Simulation summary

paraelectric LiTaO3
functional: PBE
directional harmonic mean hole mass ⟨1/m_h*⟩⁻¹: 1.791 m_e

monoclinic ordered Ge0.5Sn0.5O2 (P21/m)
functional: r2SCAN
directional harmonic mean hole mass ⟨1/m_h*⟩⁻¹: 2.117 m_e